DFT results

At the PBEsol level, a nanosheet of CuTe shows a min. optical phonon freq. at Γ (imag. as negative) of 68.58 cm-1.

At the PBE level, TeMoO6 (P4mm) shows a min. optical phonon freq. at Γ (imag. as negative) of -107.0 cm-1.

According to r2SCAN, argutite (GeO₂) (biaxially strained by +1.6% in the (001) plane) has a min. optical phonon freq. at Γ (imag. as negative) of 172.8 cm-1.

According to SevenNet-l3i5 (machine-learned potential), NbMoN (P3m1, trigonal) has a min. optical phonon freq. at Γ (imag. as negative) of 108.1 cm-1.

According to PET-OMAD-S (machine-learned potential), NbP₂ (P6/mmm, hexagonal) has a min. optical phonon freq. at Γ (imag. as negative) of -34.45 cm-1.

At the PET-MAD-S 1.6+D3(BJ) (machine-learned potential) level, a nanosheet of GaSe (uniaxial strain εxx = +1.6%, x ∥ shortest lattice vector) shows a min. optical phonon freq. at Γ (imag. as negative) of 53.31 cm-1.

According to PET-OMat-S (machine-learned potential), rutile TiO₂ has a min. optical phonon freq. at Γ (imag. as negative) of -119.1 cm-1.

At the MACE-MPA-0 (machine-learned potential) level, AuNi₃Sn₄ (C2/m, monoclinic) shows a min. optical phonon freq. at Γ (imag. as negative) of 61.44 cm-1.